formula & symmetry & method & result \\
\hline
Zn5Rh4Ni & P4/mmm & r2SCAN & imaginary dielectric function ε_2 (interband only) at 3 eV 11; imaginary dielectric function ε_2 (interband only) at 5 eV 5.6 \\
Ni2BaGe & Pmmn & r2SCAN & imaginary dielectric function ε_2 (interband only) at 3 eV 8.5; imaginary dielectric function ε_2 (interband only) at 5 eV 5.0 \\
ordered Nb3In0.5Al0.5 & Pm-3 & r2SCAN & imaginary dielectric function ε_2 (interband only) at 3 eV 20; imaginary dielectric function ε_2 (interband only) at 5 eV 10 \\
Ru4Sc11 & Fm-3m & r2SCAN & imaginary dielectric function ε_2 (interband only) at 3 eV 18; imaginary dielectric function ε_2 (interband only) at 5 eV 8.1 \\
Ni4SrSbAs2 & P4/mmm & r2SCAN & imaginary dielectric function ε_2 (interband only) at 3 eV 5.2; imaginary dielectric function ε_2 (interband only) at 5 eV 6.8 \\
Rh2Mg2As & P4/mbm & r2SCAN & imaginary dielectric function ε_2 (interband only) at 3 eV 12; imaginary dielectric function ε_2 (interband only) at 5 eV 6.5 \\
MgLa3P2N6 & P-3m1 & r2SCAN & imaginary dielectric function ε_2 (interband only) at 3 eV 2.8; imaginary dielectric function ε_2 (interband only) at 5 eV 6.6 \\
InAu3Cu & Pmmn & r2SCAN & imaginary dielectric function ε_2 (interband only) at 0.5 eV 155; imaginary dielectric function ε_2 (interband only) at 0.75 eV 69; imaginary dielectric function ε_2 (interband only) at 1 eV 36; imaginary dielectric function ε_2 (interband only) at 1.25 eV 23; imaginary dielectric function ε_2 (interband only) at 1.5 eV 13; imaginary dielectric function ε_2 (interband only) at 2 eV 7.8 \\
CuCaBN & P4/nmm & r2SCAN & imaginary dielectric function ε_2 (interband only) at 0.5 eV 28; imaginary dielectric function ε_2 (interband only) at 0.75 eV 25; imaginary dielectric function ε_2 (interband only) at 1 eV 23; imaginary dielectric function ε_2 (interband only) at 1.25 eV 7.8; imaginary dielectric function ε_2 (interband only) at 1.5 eV 4.0; imaginary dielectric function ε_2 (interband only) at 2 eV 3.2 \\
hcp copper & - & r2SCAN & imaginary dielectric function ε_2 (interband only) at 0.5 eV 0.06; imaginary dielectric function ε_2 (interband only) at 0.75 eV 0.19; imaginary dielectric function ε_2 (interband only) at 1 eV 0.58; imaginary dielectric function ε_2 (interband only) at 1.25 eV 1.3; imaginary dielectric function ε_2 (interband only) at 1.5 eV 3.1; imaginary dielectric function ε_2 (interband only) at 2 eV 13 \\
CaNi2Zn3 & P6/mmm & r2SCAN & imaginary dielectric function ε_2 (interband only) at 3 eV 10; imaginary dielectric function ε_2 (interband only) at 5 eV 4.2 \\
CoSe2 & P-3m1 & r2SCAN+rVV10 & imaginary dielectric function ε_2 (interband only) at 3 eV 11; imaginary dielectric function ε_2 (interband only) at 5 eV 6.0 \\
Sn3CuNi4La2 & P-4m2 & r2SCAN & imaginary dielectric function ε_2 (interband only) at 3 eV 9.8; imaginary dielectric function ε_2 (interband only) at 5 eV 8.2 \\
RhPd2Si & Fmmm & r2SCAN & imaginary dielectric function ε_2 (interband only) at 3 eV 14; imaginary dielectric function ε_2 (interband only) at 5 eV 7.2 \\
Ti4MgS8 & C2/m & r2SCAN & imaginary dielectric function ε_2 (interband only) at 3 eV 3.5; imaginary dielectric function ε_2 (interband only) at 5 eV 8.8 \\
RuSbTe & Pmn21 & r2SCAN & imaginary dielectric function ε_2 (interband only) at 0.5 eV 4.1; imaginary dielectric function ε_2 (interband only) at 0.75 eV 3.7; imaginary dielectric function ε_2 (interband only) at 1 eV 7.2; imaginary dielectric function ε_2 (interband only) at 1.25 eV 8.5; imaginary dielectric function ε_2 (interband only) at 1.5 eV 10; imaginary dielectric function ε_2 (interband only) at 2 eV 11 \\
InY6Si2Se3 & C2/m & r2SCAN+rVV10 & imaginary dielectric function ε_2 (interband only) at 0.5 eV 35; imaginary dielectric function ε_2 (interband only) at 0.75 eV 24; imaginary dielectric function ε_2 (interband only) at 1 eV 21; imaginary dielectric function ε_2 (interband only) at 1.25 eV 17; imaginary dielectric function ε_2 (interband only) at 1.5 eV 12; imaginary dielectric function ε_2 (interband only) at 2 eV 11 \\
GaIrTi2 & Cmmm & r2SCAN & imaginary dielectric function ε_2 (interband only) at 3 eV 16; imaginary dielectric function ε_2 (interband only) at 5 eV 12 \\
Mg4Y3Ca & P4/mmm & r2SCAN & imaginary dielectric function ε_2 (interband only) at 3 eV 8.5; imaginary dielectric function ε_2 (interband only) at 5 eV 4.3 \\
Sn3Ga4AgSr2 & P-4m2 & r2SCAN & imaginary dielectric function ε_2 (interband only) at 3 eV 18; imaginary dielectric function ε_2 (interband only) at 5 eV 5.0 \\
LaCu9Zn3 & C2/m & r2SCAN & imaginary dielectric function ε_2 (interband only) at 0.5 eV 119; imaginary dielectric function ε_2 (interband only) at 0.75 eV 79; imaginary dielectric function ε_2 (interband only) at 1 eV 52; imaginary dielectric function ε_2 (interband only) at 1.25 eV 31; imaginary dielectric function ε_2 (interband only) at 1.5 eV 24; imaginary dielectric function ε_2 (interband only) at 2 eV 12 \\
Zn2Mg10La & Fmmm & r2SCAN & imaginary dielectric function ε_2 (interband only) at 3 eV 8.5; imaginary dielectric function ε_2 (interband only) at 5 eV 1.8 \\
Ag2PdCa4 & R-3m & r2SCAN & imaginary dielectric function ε_2 (interband only) at 3 eV 4.2; imaginary dielectric function ε_2 (interband only) at 5 eV 3.2 \\
CoYGe3 & I4mm & r2SCAN & imaginary dielectric function ε_2 (interband only) at 3 eV 17; imaginary dielectric function ε_2 (interband only) at 5 eV 11 \\